DFT results

At the DFT-r2SCAN level, YTiAs [I4/mmm] shows an E_f of -1.12 eV atom⁻¹. According to DFT-r2SCAN, SrIrSiN [P4/nmm] has a CIE L* of 65, a color coordinate a* of 5, a CIE 1976 b* coordinate of 3 and a C*_ab of 6. At the DFT-r2SCAN level, Ni9Ge2As [P4/mmm] shows an electronic DOS at the Fermi energy of 0.37 per eV per atom. At the DFT-r2SCAN level, CaNiAs [I41md] shows a mean imaginary part of the interband dielectric function from 800 to 2500 nm of 14. According to r2SCAN+U, Ba2BiCu3O6 [P4/mmm] has a volume per atom of 15.1 Å³ per atom. At the DFT-r2SCAN level, trigonal CsNO3 shows a nearest-neighbour bond length d(N–O) of 1.24 Å and a nearest-neighbour bond length d(Cs–O) of 3.13 Å. At the DFT-r2SCAN level, Sc2SnC [R-3m] shows a per-atom electron population of the occupied Sc(3d) states of 1.7, a per-atom electron population of the occupied Sn(5s) states of 1.5, a centre of gravity of the occupied Sn 5s states with respect to the Fermi energy of -7.11 eV, a per-atom electron population of the occupied Sn(5p) states of 2.9, a centre of gravity of the occupied Sn 5p states with respect to the Fermi energy of -2.40 eV and a per-atom electron population of the occupied C(2p) states of 3.5. According to r2SCAN+rVV10, RbGeAt3 [P21/m] has a nearest-neighbour bond length d(Ge–At) of 2.78 Å and a nearest-neighbour bond length d(Rb–At) of 3.73 Å. According to DFT-HSE06, Zn3V2TeO10 [P21/c] has a theoretical bandgap energy of 4.27 eV. When Zn3V2TeO10 (monoclinic) is measured, the band gap is 2.96 eV. At the DFT-r2SCAN level, SrLaPd4Si4 [P4/mmm] shows a theoretical bandgap energy of 0.00 eV. At the r2SCAN+U level, Ag5Mn2F12 [C2/m] shows a m*_DOS (electrons) of 7.1 m0, an effective conduction band density of states (300 K) of 4.7e+20 per cm³, a CB1–CB2 separation within the CBM spin channel of 0.29 eV, an energy separation to the opposite-spin conduction band minimum of 1.62 eV, an effective mass of a hole (m*_h) of 2.7 m0 and a m*_DOS,h of 2.8 m0. According to DFT-r2SCAN, ordered CuIn0.5Al0.5S2 [I-42m] has a shear modulus μ of 32.0 GPa, a tensile modulus of 84.9 GPa, a Poisson's ratio of 0.33, a theoretical density of 4.19 g/cm³, a bulk modulus of elasticity of 81.4 GPa and an elastic anisotropy (universal index) of 0.92. At the DFT-r2SCAN level, PdAgGa3 [C2/m] shows a free-carrier plasma energy without interband screening of 5.36 eV, a lowest principal unscreened plasma frequency of 4.46 eV, an energy of the lowest plasmon mode of 13.22 eV, a quasi-static Q_LSPR (−ε_1/ε_2) at 633 nm of 0.56, an absorptance averaged over the solar spectrum in the opaque limit of 30 % and a visible light transmission (VLT) through a 10 nm film of 19 %. According to DFT-r2SCAN, YbPdAs [P-62m] has a per-atom electron population of the occupied Yb(5d) states of 2.0, a per-atom electron population of the occupied Yb(4f) states of 13.6, a centre of gravity of the occupied Yb 4f states with respect to the Fermi energy of -0.72 eV, a per-atom electron population of the occupied Pd(4d) states of 9.3, a centre of gravity of the occupied Pd 4d states with respect to the Fermi energy of -2.96 eV and a per-atom electron population of the occupied As(4s) states of 1.4. At the r2SCAN+rVV10 level, AgHg2PaI6 [P-3m1] shows a nearest-neighbour bond length d(Pa–I) of 2.95 Å, a nearest-neighbour bond length d(Ag–I) of 3.00 Å and a nearest-neighbour bond length d(Hg–I) of 4.09 Å. At the DFT-r2SCAN level, ordered Ag2Te0.5Se0.5 [Amm2] shows a per-atom electron population of the occupied Ag(4d) states of 9.9, a centre of gravity of the occupied Ag 4d states with respect to the Fermi energy of -4.33 eV, a per-atom electron population of the occupied Te(5s) states of 1.8, a centre of gravity of the occupied Te 5s states with respect to the Fermi energy of -11.81 eV, a per-atom electron population of the occupied Te(5p) states of 4.8 and a centre of gravity of the occupied Te 5p states with respect to the Fermi energy of -3.24 eV.